single Mn atom on suspended pristine single-layer 1H-WSe2, 4% biaxial tension applied / r2SCAN+rVV10 (remark: not checked against measurements; assumes that the spin changes freely) / activation energy for penetration of the sheet from its lowest-energy site: 1.23 eV
lone Re atom on a free-standing 1H-MoS2 sheet, one layer thick, with Nb substituting for one Mo / r2SCAN+rVV10 (remark: not checked against measurements; a trap on the path costs more to leave; assumes that the spin changes freely) / permeation barrier across the sheet, referenced to the landing site: 1.89 eV
gas-phase oxidative addition Ru(C2H5)Cp(CO) + HBr → RuH(C2H5)CpBr(CO) / ωB97M-V//ωB97X-D3(BJ) (remark: this method missed its lab check on transition metals' reaction enthalpies; a species has a lower, rearranged form) / enthalpy change of the reaction at 298 K: -61.1 kJ mol⁻¹ / ΔG_rxn (100 °C, 1 bar): -5.4 kJ mol⁻¹ / ΔG_rxn (200 °C, 1 bar): 9.8 kJ mol⁻¹ / ΔG_rxn (300 °C, 1 bar): 25.0 kJ mol⁻¹ / ΔG_rxn (400 °C, 1 bar): 40.1 kJ mol⁻¹
antiferrodistortive STO, vanadium on the titanium site, charge +1, atom: O with 1 V at 1.79 Å, 1 Ti at 2.15 Å and 4 Sr at 2.70 to 2.85 Å, 1.8 Å from the defect / PBEsol ΔSCF on r2SCAN geometries (remark: such values missed their lab check) / O 1s core-level shift relative to the same site in the perfect crystal: 0.38 eV / O 1s core-level shift with respect to the site-averaged pristine bulk value: 0.39 eV
WF6 on NH2/H-terminated GaN(10-10), one NH2 per top Ga and one H per top N, not dissociated, surface concentration 1.01E14 cm-2 / r2SCAN+rVV10 (remark: a bond of the surface opens) / shortest adsorbate–surface W–N distance: 1.94 angstrom / shortest N-H···F hydrogen bond length, from surface H to acceptor F: 1.78 angstrom / largest change in d(W–F) from the free to the adsorbed molecule: 0.185 angstrom
Mg_5 on α-Al2O3(0001) with 15.3 μ-OH per nm² (hydroxylated surface), lowest total energy among the structures sampled, no cluster-surface reaction / r2SCAN+rVV10 (remark: this method missed its lab check) / binding energy per atom relative to isolated adatoms (positive = bound): 0.41 eV / excess energy per atom relative to the bulk metal: 0.88 eV / average energy per atom needed to remove all atoms of the cluster from the surface to vacuum as free atoms: 0.94 eV / splitting energy into 3-atom + 2-atom adsorbed clusters: 1.30 eV
β-Si3N4(0001) with 6.0 OH and 6.0 NH per nm², one impact of a neutral 50 eV Ar atom, incident along the normal, aimed at a point 0.1 Å from the highest Si atom, on a line that passes 0.96 Å from O 1.2 Å above the top and 1.84 Å from H 1.1 Å above the top, slab at 0 K, depths below the host's highest atom, negative above it / r2SCAN molecular dynamics (remark: one trajectory, not a mean) / distance from the projectile to the nearest atom at 0.8 fs: 3.31 angstrom / distance from the projectile to the nearest atom at 5 fs: 2.70 angstrom / distance from the projectile to the nearest atom at 9.2 fs: 2.12 angstrom / distance from the projectile to the nearest atom at 13.4 fs: 1.67 angstrom / distance from the projectile to the nearest atom at 18.9 fs: 1.67 angstrom / distance from the projectile to the nearest atom at 25.7 fs: 1.51 angstrom
AlAs (F-43m) with C on 3.12% of the As sites (6.8×10²⁰ cm⁻³), periodic array of neutral dopants, at the undoped r2SCAN lattice, no spin-orbit coupling / r2SCAN meta-GGA (remark: not checked against measurements) / hole–dopant coupling strength (RMS matrix element × cell volume, Δk = 0.55 Å⁻¹, 0.17 eV from the VBM): 54 eV Å³
single Cs atom on unsupported 1H-phase MoSe2 monolayer with one substitutional O at an upper-face Se site / HSE06+rVV10 on r2SCAN+rVV10 geometries (remark: the same calculation in r2SCAN+rVV10 missed its lab check) / adsorption energy at the most stable site, relative to the isolated atom (positive = bound): 2.50 eV / transition-state energy for penetration relative to the free atom: 6.76 eV / energy relative to an adatom on the pristine sheet at its deepest site: -0.69 eV / energy at the top of the pass-through path measured from the adatom state on the pristine monolayer: 8.57 eV
monoclinic hafnia, selenium on the oxygen site (Se_O), charge +3, spin 1/2, on the O site with 3 Hf at a mean 2.08 Å, about C1 symmetry, nucleus: O with 1 Se at 1.93 Å and 3 Hf at 2.17 to 2.30 Å, 1.93 Å from the atom with the most spin / r2SCAN on HSE06 geometries (remark: this charge is never the stable one) / ¹⁷O quadrupolar coupling constant CQ: -5.98 MHz / Voronoi spin population of the atom: 0.141 electrons
amorphous phase of In-Ga-Zn-O with 2:3:1 cation stoichiometry, O atom (bonded to 1 In and 2 Ga; 2.34 Å from the defect) at an O vacancy holding one H (charge -1; as H on metal; the missing O was bonded to 2 In and 2 Ga; nearest metals In at 1.6 Å, In at 2.1 Å, Ga at 2.2 Å, Ga at 2.3 Å and Zn at 3.4 Å) / HSE06 on r2SCAN geometries (remark: such values missed their lab check; a learned potential made the glass; metals trap two of the electrons, and in HSE06 such forms are almost never as stable as charge +1) / ¹⁷O quadrupolar coupling constant C_Q: 5.07 MHz
amorphous In-Zn oxide (In:Zn = 2:1), In atom (neighbours O at 2.04, 2.05, 2.10, 2.13 and 2.22 Å; nearest metal In at 3.12 Å), defect-free, quenched sample 8 / r2SCAN meta-GGA (remark: not checked against measurements; a learned potential made the glass) / In 1s BE shift (initial state only) vs. mean In BE of the defect-free film: 0.30 eV
substitutional Mg at the Zr site 1.1 Å below the Si-terminated ZrSi2(021) surface, axes c < a < b / r2SCAN+rVV10 on rescaled rev-vdW-DF2 geometries (remark: the same calculation in rev-vdW-DF2 missed its lab check on pure metals) / substitution energy of Mg for Zr relative to bulk Mg and bulk Zr: 2.34 eV / segregation energy relative to the equivalent site 4.6 Å below the surface (negative if this site is favored): -0.88 eV
W at the Σ19 (331)[1-10] symmetric tilt grain boundary in fcc Cu, most stable site, one solute atom per 1.11 nm² / r2SCAN meta-GGA / smallest W-Cu spacing around the W solute: 2.56 angstrom / net atomic charge of the W solute (Bader): 0.58 e / V_Voronoi of the W solute: 12.6 Å3
isolated Rh adatom at the A-type step (square microfacet) of Hf(0001) / RPBE (remark: the slab's magnetism may be an artefact) / adatom energy at the step bottom relative to the terrace: -0.590 eV
indium zinc oxide (amorphous, 5 In per 1 Zn), O atom (bonded to 3 In and 1 Zn; 3.16 Å from the defect) at an O vacancy holding two H (charge 0; as two H on metals; the missing O was bonded to 2 In and 1 Zn; nearest metals Zn at 2.0 Å, In at 2.2 Å, In at 2.5 Å, Zn at 2.7 Å and In at 3.5 Å) / r2SCAN meta-GGA (remark: such values missed their lab check; a learned potential made the glass; includes a lasting rearrangement of the glass) / ¹⁷O quadrupolar coupling constant C_Q: 3.41 MHz / EFG asymmetry parameter η: 0.20
HfNI3(ads) → HfI3(ads) + N(ads) on HfN(100) (Hf/N termination) / harmonic transition-state theory on optB88-vdW//rev-vdW-DF2 (remark: the same calculation in rev-vdW-DF2 missed its lab check on barriers; further bonds break past the saddle) / log₁₀ of the forward rate constant kf (s⁻¹) at 200 °C: -21.9 / log₁₀ of the forward rate constant kf (s⁻¹) at 300 °C: -15.8 / log₁₀ of the forward rate constant kf (s⁻¹) at 400 °C: -11.6 / log10 of the reverse rate constant in s⁻¹ at 300 °C, per site at unit coverages: 8.4
the product complex of the gas-phase abstraction ZrF4 + SiCl3 → ZrF3 + SiCl3F, doublet / ωB97X-D3(BJ) / net spin population (α − β) on the first reactant moiety: 0.11
clean Pt(111), In atom (in C2H6In; bonded to 2 C, and to 3 Pt of the surface) of the adsorbed product of the step InMe3 → InMe2* + Me*, surface concentration Γ = 0.94 nm⁻² / r2SCAN ΔSCF on r2SCAN+rVV10 geometries (remark: not checked against measurements; the program warned about the relaxation's electronic state; the product may have lower forms) / work-function-corrected In 3d5/2 core-level shift relative to In bonded to 3 C in gaseous InMe3 (adsorbate-free surface Φ added): -1.38 eV / initial-state part of the In 3d5/2 shift (relative to In bonded to 3 C in gaseous InMe3, after adding the adsorbate-free surface's work function): 1.36 eV / final-state (screening) part of the In 3d5/2 shift (relative to In bonded to 3 C in gaseous InMe3, after adding the adsorbate-free surface's work function): -2.74 eV
substitutional As on the Ga site near the interface of Al2O3 on cation-terminated In0.5Ga0.5As(001), 6.5 Å deep in In0.5Ga0.5As, measured from interface 1 (upper cation-terminated (001) face of In0.5Ga0.5As against Al2O3), 4 As neighbours / HISS (remark: one site in one model; the same calculation in HSE06 missed its lab check) / Fermi level position above the In0.5Ga0.5As VBM where the stable charge state changes between +1 and 0: 0.57 eV
GaAs (gallium arsenide), silicon–gallium defect pair (Si_As–Ga_As), charge -1, Cs symmetry, local vibrational mode: the 2nd highest of 3 / HSE06 at r2SCAN's lattice (remark: the structure may be metastable in r2SCAN) / vibrational wavenumber in the harmonic approximation using a cell with 64 sites and a single k point: 389 cm^-1
interstitial H in amorphous In-Ga-O with an In/Ga atomic ratio of 1/1, structure 4, 180 atoms per cell / HSE06 (relaxed in HSE06) + transition-state theory with r2SCAN prefactors (remark: a learned potential made the glass; the activation energy is too high, to judge by measurements) / common logarithm of the defect's diffusion coefficient in cm² s⁻¹, charge state +1, 100 °C: -17.9 / common logarithm of the defect's diffusion coefficient in cm² s⁻¹, charge state +1, 200 °C: -14.4
ordered AlSb0.75As0.25 (P-43m), oxygen at an interstitial site (O_i), alloy with ordered site occupancies / HSE06 hybrid DFT (remark: a lower state may be missing; a charge may not be stable; a further charge may be stable; this method missed its lab check) / upper limit of the stable charge-state range: 1 e
Cl-substituted cubic ZnS (F-43m) ([Cl] = 4.0×10²⁰ cm⁻³, 1.56% of S sites), ordered neutral dopants, r2SCAN lattice parameters of the pristine host, site symmetry -43m / r2SCAN meta-GGA (remark: not checked against measurements) / mean nearest-neighbour distance of chlorine: 2.553 angstrom / Cl displacement from the substitutional site: 0.00 angstrom / mean radius R1 of the replaced atom's first coordination shell in the dopant-free host: 2.334 angstrom